Task: estimate the r2SCAN molecular dynamics result for a knocked-on hafnium atom in HfO2 (hafnium(IV) oxide) (baddeleyite-type P2_1/c (a < b < c, β = 99°), 7-fold coordinated by O, 192 atoms, T = 0 K, PKA direction [-0.66 0.46 -1], 10° from the direction toward a bonded neighbour, passing 0.4 Å from the O atom 2.2 Å ahead).
Answer: max. PKA displacement (E_PKA = 42.8 eV) 3.01 Å, max. PKA displacement (E_PKA = 51.4 eV) 3.55 Å, max. PKA displacement (E_PKA = 56.3 eV) 3.87 Å and max. PKA displacement (E_PKA = 61.6 eV) 5.00 Å

Task: estimate the harmonic transition-state theory on RPBE//rev-vdW-DF2 result for the reaction SiH3N(CH3)2* → SiH2N(CH3)2* + H* on Si-terminated CoSi2(111) precovered with 6.3 CH2CHCH2 per nm² (1.12 nm² cell) (remark: the surface itself rearranges; the search may have missed a lower arrangement of the layer; no saddle, and the path may rise further; may be too fast, as any rise to the separated fragments isn't counted).
Answer: log10 γ (reaction probability per gas-phase collision with the surface, no blocking by the layer, 300 °C) -30.8

Task: estimate the r2SCAN-D4/SMD//B3LYP-D4 result for Sc–N bond cleavage in Sc(OH)2(H2O)-NHSc(OH)2(H2O) (a cluster model of ScN) by F⁻ in aqueous solution (1 M etchant, 3 more waters treated explicitly, bond from the metal to the incoming group forms first) (remark: this method missed its lab check; includes the metal's uptake of water; the metal may hold too few waters; forms with a further bridge, which can be much lower, were left out).
Answer: reactant-complex free energy at 25 °C, referenced to the free reactants -51.5 kJ mol⁻¹, ΔG‡(TS1) vs. separated reactants (Sc–F formation, 25 °C) -20.5 kJ mol⁻¹ and Gibbs free energy of the product complex relative to the separated reactants at 25 °C -141.3 kJ mol⁻¹

Task: estimate the TASK on r2SCAN geometries result for heavily titanium-doped GaN (P63mc, 2.78% of the gallium replaced, 1.2×10²¹ dopant atoms/cm³) (neutral-dopant supercell, cell held at the pristine r2SCAN lattice, mirror-only site symmetry, spin-orbit coupling omitted) (remark: not checked against measurements; another form is close in energy, and other methods may prefer it; dopant states pin the Fermi level, so the carrier count is an estimate).
Answer: height of the Fermi level above the conduction band bottom 0.275 eV